DFT results

Crystal & Symmetry & Method & Result & measured \\
\hline
GaTi₃O₆ & No. 6 & r2SCAN+U & mean atomic volume 11.5 A^3/atom & - \\
(001) FrRbRaSrBi₂ surface & No. 26 & r²SCAN & surface energy 0.29 J/m2 & - \\
(111) Nb₁₀V₁₄InSn₇H₂ surface & No. 65 & r²SCAN & surface energy 1.88 J/m2 & - \\
Ru₂VO₇ & No. 14 & r2SCAN+rVV10 & crystallographic density D_x 5.63 g/cc; signed distance to the hull of all other phases (positive above) 48 meV per atom; cohesive energy 5.40 eV per atom & - \\
Sr₃VSb₃ & No. 64 & r²SCAN & mean atomic volume 34.7 A^3/atom & - \\
NbCrC & No. 129 & r²SCAN & G-modulus 154 GPa; elastic modulus (E) 359 GPa & - \\
Zr₂OSe₃ & No. 11 & r2SCAN+rVV10 & mean atomic volume 21.6 A^3/atom & - \\
Ti₂TaC & No. 12 & r²SCAN & crystallographic density D_x 8.38 g/cc; signed distance to the hull of all other phases (positive above) 61 meV per atom; cohesive energy 6.74 eV per atom; Fermi-level density of states 0.87 per eV per atom & - \\
W₉C & No. 12 & r²SCAN & crystallographic density D_x 18.61 g/cc; cohesive energy 7.89 eV per atom; Fermi-level density of states 0.418 per eV per atom & - \\
Cu₂ZnO₄ & No. 88 & r²SCAN & mean atomic volume 9.7 A^3/atom & - \\
TiCr2Ga & Fm-3m & PBEsol & largest atomic magnetic moment 1.99 Bohr magnetons; net magnetization 0.00 T; magnitude of the spin polarisation of the Fermi-level density of states 0.00 %; ferromagnetic stabilization energy relative to the lowest competing magnetic order -96 meV per magnetic atom & - \\
Li3NbO3 & Pmn21 & r²SCAN & crystallographic density D_x 3.97 g/cc; cohesive energy 5.09 eV per atom & - \\
(110) trimanganese silicide surface & No. 223 & r²SCAN & surface energy 1.64 J/m2 & - \\
LaYRhAl4Si2 & Amm2 & r²SCAN & crystallographic density D_x 4.45 g/cc; signed distance to the hull of all other phases (positive above) 274 meV per atom; cohesive energy 4.65 eV per atom; Fermi-level density of states 0.39 per eV per atom & - \\
magnesium germanium nitride & No. 166 & r²SCAN & magnetization M 0.00 μB per atom & - \\
BiFeO3 & P213 & r2SCAN+U & crystallographic density D_x 7.83 g/cc; signed distance to the hull of all other phases (positive above) 132 meV per atom & BiFeO3 (R3c): density 8.4 g/cm³ \\
BaIn₂Te₄ & No. 66 & r2SCAN+rVV10 & formation energy per atom -0.96 eV per atom & - \\
beryllium phosphide & No. 206 & r²SCAN & formation energy per atom -0.30 eV per atom & - \\
InPaO₄ & No. 15 & r²SCAN & G-modulus 68 GPa; elastic modulus (E) 182 GPa & - \\
sodium cobalt oxide & No. 33 & HSE06 & formation energy per atom -1.45 eV per atom & - \\
CuAl₃O₆ & No. 8 & r²SCAN & mean atomic volume 9.6 A^3/atom & - \\
ordered In₀.₆Al₀.₄N & No. 143 & r²SCAN & magnetization M 0.00 μB per atom & - \\
MnFeCo & No. 107 & r²SCAN & mean atomic volume 12.2 A^3/atom & - \\
PtAl₄Ge₅ & No. 12 & r²SCAN & crystallographic density D_x 5.37 g/cc; signed distance to the hull of all other phases (positive above) 4 meV per atom; cohesive energy 4.24 eV per atom; Fermi-level density of states 0.20 per eV per atom & - \\